DFT results

intermetallic Ba2SrAu (P4/mmm, No. 123)
functional: HSE06
calculated band-gap energy: 0.00 eV

intermetallic LaHf2Zn3In6 (C2/m, No. 12)
functional: GGA-PBEsol
formation energy per atom: -0.23 eV/atom

TiIrGe (P-6m2), +0.75% uniaxial strain along [0001]
functional: GGA-PBEsol
mean density of states in a window of roughly ±0.2 eV centred on E_F: 0.675 states/eV per atom
⟨v_F⟩: 4.161 10⁵ m/s
energy relative to the unstrained structure: 0.963 meV/atom
uniaxial stress σ (positive in tension): 2.533 GPa

BaLaSc2O6 (Fm-3m)
functional: HSE06
lowest ω_opt(Γ) (< 0 if imaginary): -213.5 cm^-1